Calculated properties

Ru at the Σ7 (111) twist grain boundary in fcc Cu, 0.86 solute atoms per nm²; PBEsol (remark: the same calculation in r2SCAN missed its lab check; the solute's site lies off the boundary plane); segregation energy at the most favorable segregation site, referenced to the lowest-energy bulk Cu site (negative means segregation is favorable) 0.02 eV